Calculated properties

Task: estimate the optB88-vdW result for ordered MoS1.5Se0.5 (Imm2, no. 44) (remark: doubtful: it includes the strain energy of another functional's geometry).
Answer: enthalpy of formation -0.81 eV atom⁻¹